Within GW (G0W0@HSE06), ZnRbSb (P6̄m2) (lattice fixed to that of KZnSb) is found to have a computed band gap of 1.5 eV.
ordered Sr₀.₅Ca₀.₅ClBr (P1̄) was studied in BLYP, where its computed band gap equals 5.0 eV.
zircon (ZrSiO₄) was studied in PBEsol, where its computed band gap equals 4.7 eV. In experiments on it, the band gap is 6.5 eV (body-centred tetragonal, approximate experimental value).
VW₂HfC₄ (P4/mmm) was studied in WC, where its computed band gap equals 0.0 eV.
MgCu2Te2 (R-3m) was studied in TASK, where its computed band gap equals 1.9 eV.
Within r2SCAN, Ba₄SbSe₂Br (I4/mmm) is found to have a computed band gap of 0.9 eV.
Within HSE06, LaLu4AgS8 (R3m) is found to have a computed band gap of 3.0 eV.
MgB2GeN4 (I-42m) (at 16 GPa) was studied in r2SCAN, where its computed band gap equals 3.7 eV.